First-principles data

SevenNet-0 (machine-learned potential) run on Ba₃CdTa₂O₉ (space group P3̄m1), -0.75% (0001) biaxial strain finished: energy relative to the unstrained cell = 1.203 meV/atom, mean in-plane stress, positive in tension = -1.722 GPa